r2SCAN gives interstitial K in α-quartz SiO2 (P3221) (net spin 0 μB at charge +1 and 1 μB at charge 0) (remark: one charge is never the lowest (negative U); one vibration describes it poorly; from an extrapolated curve; such barriers missed their lab check, and real ones can be far lower) a classical barrier for electron capture at charge state +1 (configuration-coordinate diagram) of 0.91 eV, a ΔE_b for e⁻ capture (Marcus), initial charge state +1 of 0.80 eV and a Marcus barrier for hole capture in charge state 0 of 0.72 eV.
r2SCAN-D4//ωB97X-D3(BJ) predicts that an intermediate of the gas-phase ligand exchange MoOCl4 + AlI3 → MoOCl3I + AlClI2 (singlet, with both the old and the new bonds) (remark: not checked against measurements) has a 298 K enthalpy referenced to the isolated reactants of -60.4 kJ mol⁻¹.